Calculated properties

With DFT (r2SCAN), we obtain for Co diffusion by exchange with a vacancy in trigonal tantalum hemicarbide (P-3m1) (substituting for Ta, as a complex with a vacant Ta site) (remark: not checked against measurements; activation energies built on it missed their lab check) a migration barrier (within the (001) plane) of 3.02 eV, a upper bound on the migration barrier (in all three dimensions) of 4.67 eV and a top of the highest hop in which the guest moves (above the lowest guest-vacancy pair) of 1.79 eV.